First-principles data

With transition-state theory on optB88-vdW//r2SCAN+rVV10 (no better than guessing on published processes), we obtain for the initial uptake of pentakis(dimethylamido)tantalum after the inhibitor (dimethylamino)trimethylsilane (100 Pa; a layer with a one-molecule gap in each cell wherever it stays, which leaves SiOCH with none) on bare Cu(111) versus methylated amorphous SiO2 (a model of SiOCH), with 2.8 Si-CH3 and 1.4 OH per nm² (precursor at 10 Pa) (remark: r2SCAN+rVV10 missed its lab check on sticking probabilities; first steps on ideal surfaces, not a film's selectivity; one patch of a glass that a learned potential made; the slab may have a lower form; this approach missed its lab check on selectivity; uptake on Cu(111) may be too high) a log10 of the Cu(111)/SiOCH uptake rate ratio at 150 °C of 0.0, a log10 of the Cu(111)/SiOCH uptake rate ratio at 250 °C of -0.1 and a log10 of the Cu(111)/SiOCH uptake rate ratio at 350 °C of -0.5.
With r2SCAN-D4/SMD//B3LYP-D4, we obtain for the breaking of the silicon–silicon bond in SiH(SiH₃)₂-SiH₃ (a molecular model of silicon) by the F⁻ anion with the NH₄⁺ cation in water (microsolvated by 3 additional H2O, c(preassociated etchant) = 1 mol/L, associative path) (remark: this method missed its lab check) a complexation free energy at 25 °C (reactant complex minus separated reactants) of 26.4 kJ/mol, a Gibbs free energy of the first transition state (Si-F bond formation) relative to the separated reactants at 25 °C of 73.6 kJ/mol, a ΔG of the first intermediate (adduct) vs. separated reactants at 25 °C of 64.2 kJ/mol, a Gibbs energy of the second transition state relative to the separated reactants (Si-O forms and Si-Si breaks, 25 °C) of 131.6 kJ/mol, a Gibbs free energy of the second intermediate (bond cleaved, new group on the central atom) relative to the separated reactants at 25 °C of 128.3 kJ/mol and a G_rel of the 3rd TS (H transfer, T = 25 °C, zero at separated reactants) of 119.7 kJ/mol.
Calculations on polar orthorhombic (Pca21) Hf0.5Zr0.5O2 with Pb on 3.12% of the cation sites and compensating vacancies on 1.56% of the O sites (stress-free, one quasi-random Zr16Hf15PbO63 cell, uniform polarization reversal through the tetragonal structure) with r2SCAN (remark: not checked against measurements) yield a polarization reversal barrier of 64.1 meV per formula unit, a total energy change on polarization reversal with the dopant configuration frozen of 40.8 meV per formula unit and a spontaneous polarization Ps (half the switched charge along c) of 46.5 μC/cm2.
Calculations on the etch step (*Ge)(*Si)GeCl2 + Cl2(g) → (*Si)GeCl3 + *GeCl (Cl2 breaking the Ge-Ge back bond; once the site has reacted with 1 Cl2) on Si0.5Ge0.5(100)-(2×1), with one Cl on each dimer atom (at the Ge that starts bonded to Cl at 2.18, Cl at 2.27, Si at 2.44 and Ge at 2.52 Å, whose 2.52 Å bond breaks, 1.22 nm² cell) with r2SCAN+rVV10 (remark: includes the strain of a crowded layer; one random arrangement of the alloy) yield a zero-point contribution to the activation barrier measured from the adsorbed reactant of -0.01 eV, a ΔE_ZPE of the transition state vs. separated reactants of 0.01 eV, a zero-point vibrational energy (ZPVE) correction to the pre-reaction adsorption energy of 0.02 eV and a ZPE correction to the reaction energy (separated reactants → product) of 0.04 eV.